Calculated properties

SrCa2Zn9 (R-3m) was studied in DFT (LDA), where its formation energy equals -0.27 eV per atom. LaPtI (P-3m1) was studied in r2SCAN+rVV10 (remark: doubtful: it includes the strain energy of another functional's geometry), where its formation energy equals -1.60 eV per atom. Within hybrid DFT (HSE06), MgGeF4 (P1) (remark: doubtful: it includes the strain energy of another functional's geometry) is found to have a formation energy of -2.86 eV per atom. Zr2TiSe6 (P-31m) was studied in rev-vdW-DF2 (remark: doubtful: it includes the strain energy of another functional's geometry), where its formation energy equals -1.27 eV per atom. Within DFT (r2SCAN), Co3CuAu4In4 (P2/m) is found to have a formation energy of 0.00 eV per atom. Within DFT (r2SCAN), YSc5N6 (P2/m) (remark: doubtful: it includes the strain energy of another functional's geometry) is found to have a formation energy of -2.14 eV per atom. Within DFT (PBEsol), Hf6ZnSn2 (P-62m) is found to have a formation energy of -0.33 eV per atom. LiScPdGe (F-43m) was studied in DFT (r2SCAN), where its formation energy equals -0.81 eV per atom. VCo5 (Cmmm) was studied in DFT (r2SCAN) (remark: doubtful: it includes the strain energy of another functional's geometry), where its formation energy equals -0.01 eV per atom. Within hybrid DFT (HSE06), Ta3Nb4Co6 (R-3m) (remark: doubtful: it includes the strain energy of another functional's geometry) is found to have a formation energy of 0.09 eV per atom. AgZnGaTe3 (Cm) was studied in AM05 (remark: doubtful: it includes the strain energy of another functional's geometry), where its formation energy equals -0.22 eV per atom. CaCuAs (I4_1md) was studied in DFT (LDA) (remark: doubtful: it includes the strain energy of another functional's geometry), where its formation energy equals -0.80 eV per atom.